Sn$_{3}$W$_{2}$SSe$_{9}$ in P3m1, #156 by r²SCAN+rVV10 => calculated band gap 0.00 eV
SnZn$_{8}$ in I4/mmm, #139, on the lattice of Cu8Sn by PBEsol => bulk modulus 224 GPa